ordered CdSe₀.₂₅Te₀.₇₅ in #38 by PET-OMAD-S (machine-learned potential) => formation energy -0.4 eV per atom
Sr₃SSe₂ in #164, -0.5% uniaxial strain along [1-100] by HISS => calculated bandgap 3.5 eV
KAuF6 in R-3 by BEEF-vdW => formation energy -1.6 eV per atom
ordered W₀.₅Mo₀.₅Pt₂ in #123 by PBEsol+SOC => electronic density of states near the Fermi level (within about 0.4 eV) 0.693 states/eV per atom
Al₂MgGeN₄ in #82 by PET-MAD-S 1.6 (machine-learned potential) (remark: without LO-TO splitting) => highest optical phonon frequency at Γ 728 cm^-1
Nb3IrRu2 in P4/mmm by PBEsol => elastic tensor component C33 372.6 GPa, elastic tensor component C44 72.90 GPa, Poisson's ratio from the Hill-averaged bulk and shear moduli 0.366, longitudinal wave speed cL in a polycrystal 5.447 km/s, transverse acoustic velocity vT in polycrystalline form 2.501 km/s, Debye temperature from elastic constants 335.9 K
ZnCuPtTa in #216 by HSE06 => atomic volume 15 Å^3/atom
RhTa₃Hf₂ in #166 by SevenNet-l3i5 (machine-learned potential) => atomic volume 19 Å^3/atom
SnRhV in #216 by PBEsol (remark: without LO-TO splitting) => highest optical phonon frequency at Γ 230 cm^-1
WBaSe₄ in #141, -2% biaxial strain in the (001) plane by r2SCAN (remark: doubtful) => direction-averaged optical dielectric constant 5.241, polarization-averaged long-wavelength refractive index 2.289
CaO, -3% biaxial strain in the (111) plane, other dimensions held by MS0 => E_strained − E_unstrained 25.10 meV per atom, half-trace of the in-plane stress tensor (compression negative) -9.750 GPa
Ti4MoAl3 in I4/mmm by PBEsol => intrinsic resistivity at 300 K 97 μΩ cm